Computed values

At the r2SCAN+U level, orthorhombic CsMnCl3·2H2O (space group #54) shows an incompressibility of 19 GPa.

At the r²SCAN level, Ag2Au (space group Cmcm) shows an enthalpy of formation of -0.06 eV atom⁻¹.

At the r²SCAN level, Ba3Pd8In (space group R3m) shows an electron occupation of the 5p subshell per indium atom of 1.7 and a DOS-weighted average of E − EF over occupied In 5p states of -2.92 eV.

According to r2SCAN+U, monoclinic iron(III) metaphosphate (space group #9) has an incompressibility of 57 GPa.

According to r²SCAN, Y3CrPt12 (space group P4/mmm) has an electron occupation of the 4d subshell per yttrium atom of 2.2, a DOS-weighted average of E − EF over occupied Y 4d states of -3.45 eV, an electron occupation of the 3d subshell per chromium atom of 4.8, a DOS-weighted average of E − EF over occupied Cr 3d states of -2.05 eV, an electron occupation of the 5d subshell per platinum atom of 9.0 and a DOS-weighted average of E − EF over occupied Pt 5d states of -3.17 eV.

At the r²SCAN level, cubic Rh2Ge (space group #225) shows a C_abs/V of a small sphere in water (400–700 nm) of 26 μm²/μm³ and a C_abs/V of a small sphere in water (700–1350 nm) of 5.1 μm²/μm³.

At the r2SCAN+rVV10 level, triclinic C9H6Br3F6N3O4S2 (space group #2) shows an electron occupation of the 2p subshell per fluorine atom of 5.1 and a normalized first moment of the occupied F 2p projected density of states about the VBM of -6.41 eV.

According to r²SCAN, Ca2Au5Si3 (space group Cmc21) has a ⟨q_Bader⟩(Ca) of 1.43 e, a ⟨q_Bader⟩(Au) of -0.83 e and a ⟨q_Bader⟩(Si) of 0.43 e.

At the r²SCAN level, hexagonal Sc3RhIn3Ge2 (space group #189) shows a wavelength of the reflectance dip of 660 nm and a R_min at the reflectivity dip of 48 %.

At the r²SCAN level, Y3Ru3Ga (space group Cmcm) shows a CIELAB lightness of 79, a redness (a*) of 3, a CIE b* of 1 and a C* of 3.

At the r2SCAN+U level, Ag2Cu3F10 (space group P1) shows a NN Cu–F separation of 1.85 Å and a NN Ag–F separation of 2.05 Å.

According to r²SCAN, triclinic Li3Nb4O12 (space group #1) has an elastic modulus c45 of -2.1 GPa, an elastic modulus c46 of -7.8 GPa and an elastic modulus c56 of 6.8 GPa.

At the r²SCAN level, hexagonal CrMnPt6 (space group #187) shows a Pt–Pt nearest-neighbor distance of 2.73 Å, a NN Cr–Pt separation of 2.75 Å and a NN Mn–Pt separation of 2.75 Å.

At the HSE06 level, trigonal InTiTe2 (space group #164) shows a maximum absolute local magnetic moment on Ti (atomic-sphere integration) of 0.89 μ_B.

At the r²SCAN level, CaYIr4Ge4 (space group P4/mmm) shows a density of states at the Fermi level with spin-orbit coupling of 0.32 per eV per atom.

At the r²SCAN level, orthorhombic Cu5GaGe (space group #63) shows an orbital-resolved DOS at EF for Cu 3d (eV⁻¹ per Cu atom) of 0.11, an orbital-resolved DOS at EF for Ga 4s (eV⁻¹ per Ga atom) of 0.080, an orbital-resolved DOS at EF for Ga 4p (eV⁻¹ per Ga atom) of 0.35, an orbital-resolved DOS at EF for Ge 4s (eV⁻¹ per Ge atom) of 0.046 and an orbital-resolved DOS at EF for Ge 4p (eV⁻¹ per Ge atom) of 0.54.